Calculated properties

tetragonal Sr4NiPtZn2N2 in I4/mmm, #139 / PET-OMat-S (machine-learned potential) / bulk modulus K: 58 GPa
orthorhombic VW in Cmme, #67 / PET-OMAD-S (machine-learned potential) / bulk modulus K: 231 GPa
trigonal Sn4ZrS9Te in P3m1, #156 / rVV10 / bulk modulus K: 33 GPa
monoclinic Cd2BeZnS3Se in Pm, #6 / PET-OMAD-S (machine-learned potential) / bulk modulus K: 67 GPa
tetragonal Al2SnS in I-42d, #122 / PET-MAD-S 1.6 (machine-learned potential) / bulk modulus K: 49 GPa
tetragonal Ta5Pd2 in I4/mmm, #139 / HSE06 / bulk modulus K: 209 GPa
cubic MgRuCuSn in F-43m, #216 / HSE06 / bulk modulus K: 132 GPa
rhombohedral AgRhS2 in R-3m, #166 / PBEsol / bulk modulus K: 104 GPa
cubic Ti2MoGa in Fm-3m, #225 / PBEsol / bulk modulus K: 165 GPa
tetragonal LaAuZnAl2 in I-4m2, #119 / HSE06 / bulk modulus K: 85 GPa
cubic Mg2RuH6 in Fm-3m, #225 / PBEsol / bulk modulus K: 82 GPa
orthorhombic K2AuBr3Cl in Amm2, #38 / HSE06 / bulk modulus K: 11 GPa